crystal  space group  functional  formation energy [eV per atom]
Re4Co3Ru  P-6m2  DFT (r2SCAN)  0.1
Sn2Sb  R-3m  DFT (r2SCAN)  0.0
LuCuAsO  P4/nmm  DFT (r2SCAN)  -1.8
KV3Si2O9  P63/mmc  r²SCAN+U  -2.8
Li2Cu7V3Te12  Cmm2  r²SCANh  -0.4
BiMo3Te3  Imma  r²SCAN+rVV10  -0.2
Lu2Mg2BeHfTi2O12  I41/acd  DFT (r2SCAN)  -3.3
RbLiScIn3Te6  R3m  DFT (r2SCAN)  -0.8
Ga4Bi3Sb  I-42m  DFT (r2SCAN)  -0.1
Ba2BiAlO6  R-3m  DFT (r2SCAN)  -2.4
Ta2Nb6B  Cmcm  DFT (r2SCAN)  -0.2
BaLa2Si2S2  R-3m  DFT (r2SCAN)  -1.7